Within PBE, a sheet of W2Zr2S6TeSe (remark: doubtful: it includes the strain energy of another functional's geometry) is found to have a mixing energy relative to isostructural WZrS₃Se and WZrS₃Te sheets of -1.466 meV/atom.